Within LAK on r2SCAN geometries, a Zn atom (bonded to 5 O at 1.93 to 2.45 Å) in amorphous In-Ga-Zn-O (In:Ga:Zn = 2:1:1) (defect-free quenched configuration #4) (remark: such values missed their lab check; a learned potential made the glass) is found to have a ⁶⁷Zn NQCC (C_Q) of -21.5 MHz.
Within r2SCAN, a Zn atom (neighbours O at 2.00, 2.02, 2.03 and 2.47 Å; H at 1.66 Å; nearest metal Zn at 3.00 Å; 1.66 Å from the defect) at interstitial H (charge -1; as H on metal; nearest metals Zn at 1.7 Å, In at 2.0 Å, Zn at 2.4 Å, Ga at 3.2 Å and In at 3.2 Å) in amorphous In-Ga-Zn-O (In:Ga:Zn = 4:2:3) (remark: such values missed their lab check; a learned potential made the glass; usually not the lowest form at this charge) is found to have a ⁶⁷Zn NQCC (C_Q) of 9.2 MHz and an electric-field-gradient (EFG) asymmetry η of 0.71.
A Zn atom (bonded to 5 O at 2.00 to 2.16 Å) in amorphous In-Zn oxide (In:Zn = 1:3) (defect-free, quenched sample 2) was studied in r2SCAN with semicore states (remark: such values missed their lab check; a learned potential made the glass), where its ⁶⁷Zn NQCC (C_Q) equals 19.3 MHz.
Within HSE06 on r2SCAN geometries, a Zn atom (with a share of the trapped electrons; neighbours O at 1.88, 2.14 and 2.14 Å; nearest metal In at 2.60 Å; 3.89 Å from the defect) at an O vacancy holding one H (charge -1; as H on metal; the missing O was bonded to 1 In and 2 Ga; nearest metals Ga at 1.6 Å, In at 2.3 Å, Ga at 2.6 Å, Zn at 3.5 Å and Ga at 3.5 Å) in a-InGaZnO4 at a low density of 5.53 g/cm³ (remark: such values missed their lab check; a learned potential made the glass; metals trap two of the electrons, and in HSE06 such forms are almost never as stable as charge +1; includes a lasting rearrangement of the glass) is found to have a ⁶⁷Zn NQCC (C_Q) of -31.1 MHz and an electric-field-gradient (EFG) asymmetry η of 0.19.
A Zn atom (bonded to 4 O; 3.83 Å from the defect) at an O vacancy (charge 0; the missing O was bonded to 2 Ga and 1 Zn; nearest metals Zn at 1.6 Å, Ga at 1.6 Å, Ga at 2.7 Å, Zn at 3.7 Å and Ga at 3.7 Å) in amorphous Ga-Zn oxide (Ga:Zn = 1:1) was studied in HSE06 on r2SCAN geometries (remark: such values missed their lab check; a learned potential made the glass; the sign means little, as η is near 1), where its ⁶⁷Zn NQCC (C_Q) equals -20.0 MHz.
A Zn atom (bonded to 5 O; 3.43 Å from the defect) at interstitial H (charge +1; as a hydroxyl; nearest metals Ga at 2.4 Å, In at 2.4 Å, Zn at 2.5 Å, Ga at 2.6 Å and Ga at 2.9 Å) in amorphous In-Ga-Zn-O (In:Ga:Zn = 2:3:1) was studied in r2SCAN (remark: such values missed their lab check; a learned potential made the glass), where its ⁶⁷Zn NQCC (C_Q) equals 19.7 MHz and its electric-field-gradient (EFG) asymmetry η equals 0.86.
A Zn atom (bonded to 4 O; 3.46 Å from the defect) at interstitial H (charge -1; as H on metal; nearest metals Zn at 1.6 Å, In at 2.0 Å, Zn at 2.8 Å, Zn at 3.5 Å and Zn at 3.6 Å) in amorphous In-Ga-Zn-O (In:Ga:Zn = 2:1:2) was studied in r2SCAN (remark: such values missed their lab check; a learned potential made the glass; usually not the lowest form at this charge), where its ⁶⁷Zn NQCC (C_Q) equals 19.5 MHz and its electric-field-gradient (EFG) asymmetry η equals 0.74.
A Zn atom (bonded to 4 O; to 5 O without the defect; 3.31 Å from the defect) at an O vacancy holding one H (charge -1; as H on metal; the missing O was bonded to 2 In and 2 Zn; nearest metals Zn at 1.9 Å, Zn at 2.0 Å, In at 2.2 Å, In at 2.4 Å and Zn at 3.3 Å) in amorphous In-Zn mixed oxide with a molar In-to-Zn ratio of 1:2 was studied in HSE06 on r2SCAN geometries (remark: such values missed their lab check; a learned potential made the glass; it may ionize in a larger cell; metals trap two of the electrons, and in HSE06 such forms are almost never as stable as charge +1), where its ⁶⁷Zn NQCC (C_Q) equals -17.8 MHz.
A Zn atom (bonded to 4 O at 1.95 to 1.99 Å) in amorphous In-Ga-Zn oxide (In:Ga:Zn = 1:1:4) (defect-free, quenched sample 2) was studied in LAK on r2SCAN geometries (remark: such values missed their lab check; a learned potential made the glass; the sign means little, as η is near 1), where its ⁶⁷Zn NQCC (C_Q) equals 10.4 MHz.
A Zn atom (bonded to 4 O at 1.92 to 2.09 Å) in amorphous In-Ga-Zn-O (In:Ga:Zn = 3:1:2) (defect-free quenched configuration #5) was studied in LAK on r2SCAN geometries (remark: such values missed their lab check; a learned potential made the glass), where its ⁶⁷Zn NQCC (C_Q) equals -22.4 MHz.
Within r2SCAN, a Zn atom (neighbours O at 1.87, 2.01, 2.03 and 2.12 Å; nearest metal Zn at 2.83 Å; 2.14 Å from the defect) at an O vacancy (charge +2; the missing O was bonded to 2 In and 1 Zn; nearest metals Zn at 2.1 Å, In at 2.4 Å, In at 2.4 Å, Zn at 3.0 Å and In at 3.3 Å) in amorphous In-Ga-Zn-O (In:Ga:Zn = 5:1:6) (remark: such values missed their lab check; a learned potential made the glass; includes a lasting rearrangement of the glass) is found to have a ⁶⁷Zn NQCC (C_Q) of 33.1 MHz and an electric-field-gradient (EFG) asymmetry η of 0.61.
A Zn atom (bonded to 4 O; 3.27 Å from the defect) at interstitial H (charge -1; as H on metal; nearest metals Zn at 1.7 Å, Zn at 1.8 Å, Zn at 2.6 Å, Zn at 3.3 Å and Zn at 3.3 Å) in amorphous Ga-Zn mixed oxide with a molar Ga-to-Zn ratio of 1:5 was studied in r2SCAN (remark: such values missed their lab check; a learned potential made the glass; usually not the lowest form at this charge; the sign means little, as η is near 1), where its ⁶⁷Zn NQCC (C_Q) equals -25.8 MHz and its electric-field-gradient (EFG) asymmetry η equals 0.90.
Within LAK on r2SCAN geometries, a Zn atom (bonded to 4 O; 3.42 Å from the defect) at an O vacancy (charge 0; the missing O was bonded to 2 In, 1 Ga and 1 Zn; nearest metals Ga at 1.7 Å, In at 2.1 Å, In at 2.4 Å, Zn at 2.7 Å and Zn at 2.9 Å) in amorphous In-Ga-Zn oxide (In:Ga:Zn = 2:1:3) (remark: such values missed their lab check; a learned potential made the glass; it may ionize in a larger cell) is found to have a ⁶⁷Zn NQCC (C_Q) of -12.7 MHz.
Within HSE06 on r2SCAN geometries, a Zn atom (with a share of the trapped electrons; neighbours O at 1.94, 2.02 and 2.49 Å; nearest metal Zn at 2.49 Å; 4.71 Å from the defect) at an O vacancy holding one H (charge -1; as H on metal; the missing O was bonded to 1 In and 2 Zn; nearest metals Zn at 1.8 Å, In at 2.1 Å, Zn at 2.8 Å, Zn at 2.8 Å and Zn at 3.0 Å) in amorphous In-Ga-Zn oxide (In:Ga:Zn = 1:3:6) (remark: such values missed their lab check; a learned potential made the glass; it may ionize in a larger cell; metals trap two of the electrons, and in HSE06 such forms are almost never as stable as charge +1) is found to have a ⁶⁷Zn NQCC (C_Q) of 35.8 MHz and an electric-field-gradient (EFG) asymmetry η of 0.50.
Within LAK on r2SCAN geometries, a Zn atom (bonded to 4 O; 3.70 Å from the defect) at an O vacancy (charge 0; the missing O was bonded to 2 Ga and 2 Zn; nearest metals Ga at 1.6 Å, Ga at 1.7 Å, Zn at 2.6 Å, Zn at 2.8 Å and Zn at 3.3 Å) in amorphous Ga-Zn oxide (Ga:Zn = 1:2) (remark: such values missed their lab check; a learned potential made the glass; includes a lasting rearrangement of the glass) is found to have a ⁶⁷Zn NQCC (C_Q) of 22.8 MHz.
Within r2SCAN, a Zn atom (bonded to 4 O; 3.21 Å from the defect) at an O vacancy holding one H (charge -1; as H on metal; the missing O was bonded to 1 Ga and 2 Zn; nearest metals Ga at 1.8 Å, Zn at 2.0 Å, Zn at 2.6 Å, Zn at 3.2 Å and Zn at 3.7 Å) in amorphous In-Ga-Zn-O (In:Ga:Zn = 1:1:2) (remark: such values missed their lab check; a learned potential made the glass; it may ionize in a larger cell; metals trap two of the electrons, and in HSE06 such forms are almost never as stable as charge +1; includes a lasting rearrangement of the glass) is found to have a ⁶⁷Zn NQCC (C_Q) of 16.0 MHz and an electric-field-gradient (EFG) asymmetry η of 0.61.
A Zn atom (neighbours O at 2.05, 2.11, 2.12, 2.17 and 2.23 Å; H at 1.82 Å; nearest metal In at 2.89 Å; 1.82 Å from the defect) at interstitial H (charge -1; as H on metal; nearest metals Zn at 1.8 Å, In at 2.0 Å, In at 2.1 Å, Zn at 3.2 Å and In at 3.3 Å) in amorphous In-Ga-Zn-O (In:Ga:Zn = 10:1:1) was studied in HSE06 on r2SCAN geometries (remark: such values missed their lab check; a learned potential made the glass; usually not the lowest form at this charge), where its ⁶⁷Zn NQCC (C_Q) equals 9.4 MHz and its electric-field-gradient (EFG) asymmetry η equals 0.35.
A Zn atom (bonded to 5 O at 2.00 to 2.29 Å) in amorphous In-Zn mixed oxide with a molar In-to-Zn ratio of 1:5 (defect-free quenched configuration #2) was studied in r2SCAN with semicore states (remark: such values missed their lab check; a learned potential made the glass), where its ⁶⁷Zn NQCC (C_Q) equals 15.7 MHz.
Within LAK on r2SCAN geometries, a Zn atom (bonded to 5 O at 1.97 to 2.18 Å) in amorphous In-Ga-Zn-O (In:Ga:Zn = 2:2:1) (defect-free quenched configuration #8) (remark: such values missed their lab check; a learned potential made the glass) is found to have a ⁶⁷Zn NQCC (C_Q) of 20.8 MHz.